Computed values

According to HSE12s, copper incorporated on the cadmium sublattice (site 2 of 3) in MgCd7O8 (P3m1, No. 156) (1 out of 21) has a largest atomic spin magnetic moment of 0.848 Bohr magnetons.

At the HSE level, Y2CrMnO6 (P2_1/c, No. 14) (remark: not the ground state) shows a largest atomic spin magnetic moment of 3.455 Bohr magnetons.

According to GGA-PBEsol, Mo substituting for Ti in Zn2TiO4 (P4322) (1 in 4) (remark: doubtful: two programs disagree under PBEsol) has a largest atomic spin magnetic moment of 1.374 Bohr magnetons.

At the PBEsol+SOC level, Tl2ReCl6 (Fm-3m, No. 225) (remark: not the ground state) shows a largest atomic spin magnetic moment of 2.171 Bohr magnetons and a largest single-atom μ_orb (magnitude) of 0.066 Bohr magnetons.

According to HSE, the (010) surface of M'-type GdTaO4 (5.5 Å slab) has a largest atomic spin magnetic moment of 6.918 Bohr magnetons.

According to r²SCAN+rVV10, the (010) surface of Sr2FeTaO6 (P2_1/c, No. 14) (8.4 Å slab) (remark: not the ground state) has a largest atomic spin magnetic moment of 4.060 Bohr magnetons.

According to r²SCAN, the (110) surface of Cs2InCrI6 (Fm-3m, No. 225) (8.3 Å slab) (remark: not the ground state) has a largest atomic spin magnetic moment of 3.214 Bohr magnetons.

According to DSH, gallium incorporated on the zinc sublattice in Mg2HgZnTe4 (P-4m2, No. 115) (1 out of 4) has a largest atomic spin magnetic moment of 0.222 Bohr magnetons.

At the GGA-PBEsol level, the (100) surface of BaTiNiAs2 (I-4m2, No. 119) (12.0 Å slab) shows a largest atomic spin magnetic moment of 0.514 Bohr magnetons.

At the vdW-DF-cx level, Rb4K8Tl4SeCl15 (Cm, No. 8) shows a largest atomic spin magnetic moment of 0.583 Bohr magnetons.

At the HSE level, a (100) thin film of FeSb2O6 (roughly 9 Å in thickness, outermost O sites occupied by Se) shows a largest atomic spin magnetic moment of 3.662 Bohr magnetons.

According to r²SCAN+SOC, the (11-20) surface of CePdSb (P6_3/mmc, No. 194) (4.6 Å slab) has a largest atomic spin magnetic moment of 0.963 Bohr magnetons and a largest single-atom μ_orb (magnitude) of 0.200 Bohr magnetons.

According to r²SCAN, a (001) thin film of Pb2RuBiO6 (≈8-Å-thick layer with the outermost Pb substituted by Sr, indices in the ordered crystal's lattice basis) has a largest atomic spin magnetic moment of 1.945 Bohr magnetons.

At the vdW-DF2 level, H6Cu3ZnO6Cl2 (P-3m1) shows a largest atomic spin magnetic moment of 0.623 Bohr magnetons.

According to r²SCAN, La substituting for Sr in SrCuW2O8 (P-1) (1 in 4) has a largest atomic spin magnetic moment of 0.603 Bohr magnetons.

At the LDA level, a two-dimensional structure of MnBr2 (P6_3mc, No. 186) (1-layer) shows a largest atomic spin magnetic moment of 4.277 Bohr magnetons, a MAE (positive for easy axis) of 0.017 meV atom⁻¹, a magnetocrystalline anisotropy constant times film thickness, K·t (positive for an easy axis) of 0.062 mJ/m² and a μ_orb of the most magnetic element of 0.017 Bohr magnetons.

According to HSE, the (110) surface of MnGe4Se5 (I4, No. 79) (12.3 Å slab) has a largest atomic spin magnetic moment of 4.472 Bohr magnetons.

According to GGA-PBEsol, a neutral O interstitial in MgMnAu14 (P4/mmm) (32-atom cell) (remark: doubtful: the result may have an error that comes from the set-up or the analysis) has a largest atomic spin magnetic moment of 4.059 Bohr magnetons.

According to r²SCAN, pseudo-hollandite TlCr5S8 (remark: not the ground state) has a largest atomic spin magnetic moment of 2.907 Bohr magnetons.

According to HSE, Mg3ZnV2O8 (R-3m, No. 166) has a largest atomic spin magnetic moment of 1.096 Bohr magnetons.

At the r²SCAN level, lead incorporated on the bismuth sublattice in BaSrBiSbO6 (R3, No. 146) (1 out of 4) shows a largest atomic spin magnetic moment of 0.172 Bohr magnetons.

According to GGA-PBEsol, KMnSbI6 (P312, No. 149) has a largest atomic spin magnetic moment of 4.456 Bohr magnetons.

At the r²SCAN+rVV10 level, LiRaFeF6 (P312, No. 149) shows a largest atomic spin magnetic moment of 4.172 Bohr magnetons.

According to HISS, manganese incorporated on the titanium sublattice (site 2 of 2) in La4Ti3O12 (R-3, No. 148) (1 out of 6) (remark: doubtful: differences from other cells or methods may come from unequal k-meshes, smearings or other settings) has a largest atomic spin magnetic moment of 2.757 Bohr magnetons.